Computed values

Task: estimate the GGA-PBEsol result for CaPtSb2 (P4/nmm).
Answer: density of states within about 0.2 eV of the Fermi level 0.428 states/eV per atom

Q: What does LAK give for Mo3Au (Pm-3n)?
A: The density of states within about 0.2 eV of the Fermi level is 0.682 states/eV per atom.

Q: What does DFT-LDA give for CoPt2PdSi4 (Pm) (remark: doubtful: the average over energy may be far from the value at the Fermi level itself, and can even change the other way)?
A: The density of states within about 0.2 eV of the Fermi level is 0.254 states/eV per atom.

Task: estimate the GGA-PBEsol result for PtCo3B2 (Fmm2).
Answer: density of states within about 0.2 eV of the Fermi level 1.121 states/eV per atom, spin polarisation near the Fermi level -54.11 % and largest spin moment on one atom 0.926 μB